PdZrF6 in #148
functional: DFT (r2SCAN)
volumetric mass density: 4.20 g/cm^3
energy relative to competing phases: 39 meV/atom
cohesive energy (E_coh): 4.90 eV/atom

CsK2Bi in #225
functional: DFT (r2SCAN)
magnetic moment per atom: 0.00 μ_B/atom

WSBr in F-43m
functional: r2SCAN+D4
volumetric mass density: 7.94 g/cm^3
energy relative to competing phases: 28 meV/atom

Sr2WO4F2 in #2, gap: HSE06, wavelength: 589, thickness: 500
functional: r2SCAN with independent particles and HSE06's gap, at long wavelengths
n(0) (IPA): 1.75
independent-particle birefringence Δn in the long-wavelength limit: 0.026

CaGe(PO4)2 in #15
functional: G0W0 with the Bethe-Salpeter equation (from r2SCAN)
remark: estimated for the indirect exciton, with the direct one at 7.04 eV
theoretical Eg^opt (G0W0+BSE): 6.81 eV

Li2FeBO4 in #7
functional: r2SCAN+U
magnetic moment per atom: 0.00 μ_B/atom

ErMoGa5 in P4/mmm
functional: DFT (r2SCAN)
remark: 4f moments left out
largest atomic magnetic moment: 0.84 μB
volume magnetization μ0M: 0.09 T
abs((N_↑ − N_↓)/(N_↑ + N_↓)) at EF: 5 %
energy change from FM to the most stable non-FM ordering: 11 meV per magnetic atom

Cu2TeSe3 in #185
functional: r2SCAN+rVV10
E_form: -0.03 eV/atom

CsSrCl3 in #204
functional: DFT (r2SCAN)
mean atomic volume: 36.0 Å^3/atom

Ta3VC4 in #166
functional: DFT (r2SCAN)
E_form: -0.63 eV/atom

FeThI4Cl2 in #15
functional: r2SCAN+U
remark: the magnetic order is undecided
largest atomic magnetic moment: 3.61 μB
volume magnetization μ0M: 0.00 T
energy change from FM to the most stable non-FM ordering: 0.0 meV per magnetic atom

ScTiWReC4 in #156
functional: DFT (r2SCAN)
E_form: -0.49 eV/atom

Os2VAl in P4/mmm
functional: DFT (r2SCAN)
shear modulus: 160 GPa
tensile modulus: 405 GPa

Mn2SbO6 in #136
functional: hybrid DFT (HSE06)
bandgap calculated with the HSE06 hybrid functional: 0.75 eV

LiYMo3O8 in P3m1
functional: r2SCAN+U
mean atomic volume: 12.3 Å^3/atom

BaSrTiO4 in P21
functional: DFT (r2SCAN)
magnetic moment per atom: 0.00 μ_B/atom